{"formula": "ScMg5In2(100) surface", "sg": "Amm2, orthorhombic", "case": "Mg3In-terminated, with ScMg2In beneath and, on the other side, ScMg2In-terminated, with Mg3In beneath", "xc": "r2SCAN meta-GGA", "mean surface energy [J/m²]": 0.71, "mean tensile surface stress averaged over directions [N/m]": 1.3}
{"formula": "ordered In0.25Ga0.75N(11-1) surface", "sg": "Cm, monoclinic", "case": "InGaN2-terminated, with Ga2N2 beneath, from the bulk band edges", "xc": "HSE06 hybrid DFT", "ionization energy [eV]": 5.47}
{"formula": "Sc2S3", "sg": "Fddd, orthorhombic", "case": "F_{S} center, Wyck. 16e, frac. coords 0.37 0.12 0.12, defect's lowest-energy growth limit", "xc": "r2SCAN with HSE06 band edges", "remark": "further charges may be stable", "formation energy with Fermi level at valence band top (charge +1) [eV]": -0.80, "formation energy with Fermi level at valence band top (charge 0) [eV]": 1.17}
{"formula": "c-Si", "case": "Au_{Si}-B_{Si} pair", "xc": "HSE06 hybrid DFT", "binding energy (positive if they attract) (Au_Si(+1) + B_Si(-1) + h⁺ → Au_Si–B_Si(+1)) [eV]": 0.56, "binding energy (positive if they attract) (Au_Si(+1) + B_Si(-1) → Au_Si–B_Si(0)) [eV]": 0.30, "binding energy (positive if they attract) (Au_Si(0) + B_Si(-1) → Au_Si–B_Si(-1)) [eV]": -0.07, "binding energy (positive if they attract) (Au_Si(-1) + B_Si(-1) → Au_Si–B_Si(-2)) [eV]": -0.52}
{"formula": "La3ONS2", "sg": "C2/m", "case": "O vacancy", "xc": "HSE06 hybrid DFT", "remark": "further charges may be stable", "transition level above valence band (+2/+1) [eV]": 2.01, "transition level below conduction band (+2/+1) [eV]": 0.92}
{"formula": "RbSmO2", "sg": "R-3m", "case": "C on O's site, in the growth that favours it most", "xc": "r2SCAN with HSE06 band edges", "remark": "further charges may be stable", "formation energy with Fermi level in mid gap [eV]": 4.68}
{"formula": "2H-MoTe2", "case": "Co_{Mo} center", "xc": "HSE06 hybrid DFT", "zero phonon line (electron capture at charge 0) [eV]": 0.61, "relaxation energy (electron capture at charge 0) [eV]": 0.11, "mean phonon energy (electron capture at charge 0) [meV]": 15, "lower bound on the Huang Rhys factor (electron capture at charge 0)": 7.4, "classical barrier to nonradiative capture (electron capture at charge 0) [eV]": 0.55, "emission peak if radiative (electron capture at charge 0) [eV]": 0.50}
{"formula": "wolframite-type NiMoO4(111) surface", "case": "O-terminated, with O and O beneath", "xc": "r2SCAN+U", "tensile surface stress averaged over directions [N/m]": 0.9}
{"formula": "CdSiAsP", "sg": "Cc, monoclinic", "case": "Li_{Cd} center", "xc": "DD-RSH-CAM", "transition level above valence band (0/-1) [eV]": 0.02, "transition level below conduction band (0/-1) [eV]": 1.81}
{"formula": "Ba2Si", "sg": "Pnma, orthorhombic", "case": "Si_{i} center", "xc": "r2SCAN with HSE06 band edges", "remark": "further charges may be stable", "unpaired electrons (charge +2)": 0.00, "unpaired electrons (charge +1)": 1}
{"formula": "Ba3Zn4Ge4", "sg": "Immm", "case": "(100) surface, ending in Ba3Zn4Ge4 over Ba3Zn4Ge4", "xc": "r2SCAN meta-GGA", "work function [eV]": 3.11}
{"formula": "Pb2B2O5", "sg": "P1, triclinic", "case": "N_{O} center, site 1a: 0.3 0.27 0.84", "xc": "HSE06 hybrid DFT", "transition level above valence band (+2/+1) [eV]": 0.45, "transition level below conduction band (+2/+1) [eV]": 3.32, "transition level above valence band (+1/0) [eV]": 1.35, "transition level below conduction band (+1/0) [eV]": 2.41, "transition level above valence band (0/-1) [eV]": 1.64, "transition level below conduction band (0/-1) [eV]": 2.12}